[GGA-PBEsol] C49 hafnium disilicide, point defect Ga_Si (next to 6 Hf and 2 Si), 5% Ga-doped: density of states within about 0.4 eV of the Fermi level = 0.228 states/eV per atom
[r²SCAN+SOC] CaPd3Au2 in P6/mmm, La substituting for Ca, 1 in 6: density of states within about 0.4 eV of the Fermi level = 0.503 states/eV per atom
[GGA-PBEsol] TiWCo8Al2 in P3m1: density of states within about 0.4 eV of the Fermi level = 1.262 states/eV per atom, spin polarisation near the Fermi level = -9.44 %, largest spin moment on one atom = 0.778 μB
[HISS] L10 AuCu, point defect Si_Cu, 1/16 substitution: density of states within about 0.4 eV of the Fermi level = 0.223 states/eV per atom
[GGA-PBEsol] orthorhombic platinum silicide, point defect Rh_Pt, 12.5% Rh-doped: density of states within about 0.4 eV of the Fermi level = 0.228 states/eV per atom
[PBEsol+SOC] barium disilicide (BaSi2) in P6/mmm, point defect Cs_Ba, 1/12 substitution: density of states within about 0.4 eV of the Fermi level = 0.528 states/eV per atom
[optB88-vdW] Pd9ZnBi2 in P4/mmm, point defect Cd_Pd (site 4 of 4), 11.1% Cd-doped: density of states within about 0.4 eV of the Fermi level = 0.479 states/eV per atom
[r²SCAN-L] Hf2Pt9Pd in P4/mmm, point defect V_Pt× (site 3 of 4), 24-atom simulation cell (remark: doubtful): density of states within about 0.4 eV of the Fermi level = 0.784 states/eV per atom